DD-r2SCANH gives Na on the Ca site in dicalcium aluminate (Ca2Al2O5) (Ima2) (1 of 8 replaced) (remark: doubtful) a cell spin magnetic moment of 0.500 μB and a highest spin magnetic moment among all atomic sites of 0.076 μB.